| Formula | Symmetry | Case | Functional | Substitution energy [eV] |
|---|---|---|---|---|
| SnSi₅ | Cmc2₁, no. 36 | In_{Si} (site 2 of 5), 1 in 30 | DFT-PBEsol | 0.76 |